| Compound | Symmetry | Case | Method | Remark | Substitution energy [eV] |
|---|---|---|---|---|---|
| tetragonal Sr$_2$Pt$_4$Zn$_3$In | P-4m2 | Tl dopant on an In site ($\mathrm{Tl_{In}}$), 1 in 4 | PBEsol | - | 0.78 |
| Mg3Y3AgCuZn | P3 | Al substituting for Zn, 1 in 6 | r2SCAN | - | -0.15 |
| orthorhombic CoPd$_2$Ni | Cmmm | Mn dopant on a Ni site ($\mathrm{Mn_{Ni}}$), 1 in 8 | r2SCAN | - | -1.30 |
| trigonal GeBi$_4$Te$_7$ | P-3m1 | Ni dopant on a Bi site ($\mathrm{Ni_{Bi}}$) (site 2 of 2), 1 in 12 | PBEsol | doubtful: it includes the strain energy of another functional's geometry | 1.50 |
| tetragonal Sc$_2$NbSi$_2$ | P4/mbm | W dopant on a Sc site ($\mathrm{W_{Sc}}$), 1 in 12 | r²SCAN+SOC | doubtful: it includes the strain energy of another functional's geometry | 1.06 |
| Pb5S2SeTe2 | C2 | Bi substituting for S (site 1 of 2), 1 in 6 | SOGGA11 | doubtful: it includes the strain energy of another functional's geometry | 1.66 |
| CaCu2Ga3 | P6/mmm | Pd substituting for Cu, 1 in 12 | HSE06 | - | -1.30 |
| LaPdIn4Ga2 | P4/mmm | Mg substituting for In, 1 in 16 | HSE06 | - | -0.39 |
| hexagonal TiPdGe | P-62m | Fe dopant on a Pd site ($\mathrm{Fe_{Pd}}$), 1 in 9 | PBEsol | - | 0.47 |
| trigonal ordered In$_{0.5}$Ga$_{0.5}$As$_{0.5}$Sb$_{0.5}$ | P3m1 | Hg dopant on a Ga site ($\mathrm{Hg_{Ga}}$), 1 in 9 | vdW-DF-C09 | doubtful: it includes the strain energy of another functional's geometry | 0.88 |
| rock-salt PbSe | Fm-3m | Na substituting for Pb, 1 in 16 | PBEsol | - | -0.45 |
| monoclinic Zn$_3$Ta$_2$O$_8$ | C2/c | Sb dopant on a Zn site ($\mathrm{Sb_{Zn}}$) (site 2 of 2), 1 in 6 | SevenNet-0 (machine-learned potential) | - | 2.28 |
| Zr2SnPtSe8 | P3m1 | As substituting for Se (site 3 of 8), 1 in 32 | rVV10 | - | 1.68 |
| hexagonal Ti$_3$C$_2$Si | P6$_3$/mmc | Ga dopant on a Si site ($\mathrm{Ga_{Si}}$), 1 in 8 | PBEsol | - | 0.17 |
| monoclinic CsHF | C2/m | Cl dopant on a F site ($\mathrm{Cl_{F}}$), 1 in 8 | SevenNet-l3i5 (machine-learned potential) | - | 1.53 |
| monoclinic MnCo$_2$InN | P2/m | Sn dopant on an In site ($\mathrm{Sn_{In}}$), 1 in 6 | PBEsol | not the ground state; doubtful | -0.54 |